Simulation summary

crystal & system & method & remark & In 1s binding energy shift in the initial-state approximation, relative to the In mean in the pristine film [eV] & change in the atom's initial-state In 1s binding energy on introducing the defect [eV] \\
\hline
amorphous InGaZnO4 & In atom (bonded to 4 O and 1 H; to 6 O without the defect; 2.01 Å from the defect) at an O vacancy holding two H (charge 0; as two H on metals; the missing O was bonded to 3 In and 1 Zn; nearest metals Zn at 1.9 Å, In at 2.2 Å, In at 2.2 Å, In at 2.3 Å and Zn at 3.0 Å) & DFT (r2SCAN) & not checked against measurements; a learned potential made the glass; with the core hole its sign may differ & 0.28 & 0.25 \\